DFT results

At the rev-vdW-DF2 level, solid Os(C5Me5)(C10H11) (C10H11 has SMILES [CH2-]C(C)=Cc1ccccc1) (hypothetical molecular crystal built by substitution into the Ru analogue's structure, P21/c, 4 f.u. per primitive cell) shows a mean Os-C bond length of 2.215 Å, a shortest intermolecular C-H contact of 2.64 Å, a shortest intermolecular H-H contact of 2.15 Å and a shortest intermolecular C-C contact of 3.49 Å.